First-principles data

HSE gives a Zn(Ga)-Zn(Ga) pair in InGaZnO4 (space group P2/m, #10) (Ga and Zn ordered in rows, charge +1, spin 3/2, about Cs symmetry, nucleus: O with 2 Ga at 1.91 to 2.15 Å and 2 Zn at 1.98 to 2.01 Å, 4.32 Å from the atom with the most spin, mean of 2 alike) a ¹⁷O A-tensor eigenvalue of smallest magnitude of 0.24 MHz, a ¹⁷O HFC principal value Aii (second largest in magnitude) of 0.35 MHz, a principal component of A(¹⁷O) with the largest absolute value of -13.0 MHz and a core-polarisation term of the isotropic ¹⁷O HFCC of 3.74 MHz.

LAK on r²SCAN geometries predicts that a Ga atom (bonded to 4 O at 1.80 to 1.87 Å) in a-InGaZnO (In:Ga:Zn = 1:3:2) (defect-free, quenched sample 4) (remark: such values missed their lab check; a learned potential made the glass) has a ⁷¹Ga QCC (C_Q) of -10.8 MHz.

r²SCAN+rVV10 predicts that an O atom (in a molecule with no bond to the surface; bonded to H and C; accepting an H bond from O, donating an H bond to O) of intact adsorbed acetylacetone (enol) on (101) surface of α-cristobalite SiO2 with a single-silanol density of 4.9 nm⁻² (coverage 0.61 per nm²) has an O–H bond length of 1.03 Å, an O–C bond length of 1.33 Å, a H-bond distance as acceptor, measured to the H on the donor O of 1.80 Å, a donated H-bond length (H···O) of 1.49 Å and a vertical position with respect to the top non-H surface atom prior to adsorption of 1.7 Å.

rev-vdW-DF2 predicts that the reaction CHNH* → CH* + NH* on Mo/Si-terminated tetragonal MoSi2(110) (remark: this method missed its lab check) has a forward barrier Ea,fwd, referenced to the adsorbed reactant of 1.18 eV.

r²SCAN+rVV10//rev-vdW-DF2 gives the reaction CH3N* → CH2N* + H* on Rh(111) (remark: not checked against measurements; the slab's lower magnetic state isn't used) a ΔEr (each adsorbed species calculated separately) of 0.06 eV.

LAK gives HfRuP (space group P-62m) (r2SCAN structure) a resistivity–mean free path product for transport along a, constant-λ approximation of 32.6 ×10⁻¹⁶ Ω m², a product of bulk resistivity and electron mean free path for current along c, with constant mean free path of 8.07 ×10⁻¹⁶ Ω m² and a product of bulk resistivity and electron mean free path ρ0λ (constant λ, conductivity averaged over directions) of 16.2 ×10⁻¹⁶ Ω m².

optB88-vdW//rev-vdW-DF2 gives CH3CH(CH2)OH* → CH3C(CH2)OH* + H* on Ni(111) (remark: not checked against measurements) a ΔEr (each adsorbed species calculated separately) of -0.25 eV.

HSE06 (relaxed in HSE06) predicts that N on O's site in amorphous Ga-Zn oxide (Ga:Zn = 1:1) (at an O site originally bonded to Ga at 1.79 Å, Zn at 1.90 Å, Zn at 1.95 Å) (remark: a learned potential made the glass; not checked against measurements, and a related check on crystals missed; one site in one model; includes a lasting rearrangement of the glass) has a (+/0) CTL below the CBM of 1.31 eV, a (+/-) CTL above the VBM of 1.71 eV and a (+/0) CTL above the VBM of 1.56 eV.

r²SCAN+rVV10 predicts that wurtzite-type GaN ((0001) film at 0% biaxial strain) has a mean in-plane Born effective charge of Ga (plane normal to c) of 2.63 e, an average Born effective charge of Ga along the c axis of 2.77 e, a mean in-plane Born effective charge of N (plane normal to c) of -2.63 e and an average Born effective charge of N along the c axis of -2.77 e.

PBE0-D3(BJ)//ωB97X-D3(BJ) predicts that the dissociative attachment process e + FeI2 → I + FeI⁻ in the gas phase (remark: not checked against measurements) has a thermochemical onset at 0 K of 1.72 eV.

ωB97M-V//ωB97X-D3(BJ) gives the gas-phase dissociation Se(NHMe)2⁻ (in loosely held pieces) → Se(NHMe)⁻ + NHMe (remark: not checked against measurements; the ion is at best metastable) an E_diss at 0 K of 0.51 eV.

transition-state theory on RPBE with r²SCAN+rVV10's prefactor predicts that Au/Au(1 ML)/W(110) with the overlayer pseudomorphic, single adatom (remark: not checked against measurements; the added element's arrangement is assumed) has a hopping rate per path in the easiest direction at 25 °C of 2.8e+08 s⁻¹, a hopping rate per path in the easiest direction at 100 °C of 1.5e+09 s⁻¹, a hopping rate per path in the easiest direction at 250 °C of 9.5e+09 s⁻¹ and a hopping rate per path in the easiest direction at 400 °C of 2.7e+10 s⁻¹.

LC-ωPBE-D3(BJ)/SMD//B3LYP-D4 gives the aqueous cleavage of the Si-Si bond of Si(SiH3)(PH2)(OH)-SiH3 (a cluster model of silicon with phosphorus) by HF (3 further explicit waters, etchant at 1 mol/L, an alternative to the lowest path found, associative path) (remark: this method missed its lab check) a maximum Gibbs energy rise from the reactants or any minimum to a later transition state at 25 °C of 113.8 kJ/mol.

ωB97M-V/SMD//B3LYP-D4 gives the aqueous oxidation of the Si-H bond of Si(NH2)3-H (a cluster model of hydrogen-rich nitride or polysilazane) by HO2⁻ (3 further explicit waters, etchant at 1 mol/L, multistep oxidation) (remark: this method missed its lab check; probably too high, as this functional overestimates saddles with a long O-O bond) a maximum Gibbs energy rise from the reactants or any minimum to a later transition state at 25 °C of 69.2 kJ/mol, a log10 k (Eyring, per bond, k in s⁻¹, 25 °C, 1 M etchant) of 0.7 and a dilute-limit log k at 25 °C (k = second-order Eyring rate constant per bond in M⁻¹ s⁻¹) of 0.7.

PBEsol + non-self-consistent spin-orbit coupling on rescaled r²SCAN geometries gives a substrate-free layer, 0.62 nm thick, parallel to the (110) plane of RuSi (space group Pm-3m, #221) (3 atomic layers, 300 K, current along [1-10]) (remark: not checked against measurements) a ballistic conductance normalised to width of 6.32 G₀/nm, a Sharvin conductance per unit cross section GSh/A of 0.793 ×10¹⁵ S/m², a ballistic conductance per area normalized to the bulk value of 1.84 and a conductivity relative to bulk at the same constant relaxation time of 1.09.

RPBE//rev-vdW-DF2 gives CHCCH* → CHCC* + H* on Mo(321) a forward barrier Ea,fwd, referenced to the adsorbed reactant of 0.66 eV.